Compound, Symmetry, Case, Functional, Remark, Result
triclinic SrAg2SiS3Se, #1, at the lattice parameters of BaAg2SiS3Se, PET-OMAD-S (machine-learned potential), without LO-TO splitting, maximum zone-center phonon frequency (no LO-TO splitting) 490 1/cm
tetragonal Cr2PtAu5, #139, -, PBEsol+SOC, -, net magnetization 1.09 μB per atom
monoclinic RhClIBr, #5, -, HSE06+D3, -, maximum zone-centre vibrational frequency of the computational cell 300.9 1/cm; excess enthalpy over a mechanical mixture of C2/m RhClI2 and C2/m RhClBr2 6.260 meV/atom
tetragonal MgAgZn2Se4, #121, -, HSE06, -, elastic tensor component C11 46.86 GPa; elastic tensor component C12 59.42 GPa; elastic tensor component C13 48.66 GPa; elastic tensor component C33 80.20 GPa; elastic tensor component C44 19.68 GPa
tetragonal CoAl2, #139, -, optPBE-vdW, -, V/N 13.0 Å³/atom
tetragonal MgSc4Zr, #123, -, PBEsol+SOC, -, electronic DOS in a window of about ±0.2 eV centered on the Fermi energy 1.550 states/eV per atom
monoclinic MgCdZn2Se2S2, #5, (001) plane strained biaxially by -2.25%, r²SCAN, -, energy difference ΔE with respect to the unstrained lattice 6.312 meV/atom; average of the two in-plane principal stresses (tension taken as positive) -1.940 GPa
tetragonal RbF2, #139, -, SevenNet-l3i5 (machine-learned potential), -, lowest optical phonon frequency at Γ (imaginary shown as negative) 114.1 1/cm
orthorhombic GaAl3AsSb3, #38, -, PET-OMAD-S (machine-learned potential), -, lowest optical phonon frequency at Γ (imaginary shown as negative) 48.56 1/cm
orthorhombic V2B3, #63, -, SOGGA, -, electronic DOS in a window of about ±0.2 eV centered on the Fermi energy 0.381 states/eV per atom
Sc3AgAl2, P4/mmm, on the lattice of Sc3CuAl2, r2SCAN+rVV10, -, electronic DOS in a window of about ±0.2 eV centered on the Fermi energy 0.576 states/eV per atom
tetragonal In5P2As2Sb, #119, -, r²SCAN, without LO-TO splitting, maximum zone-center phonon frequency (no LO-TO splitting) 309 1/cm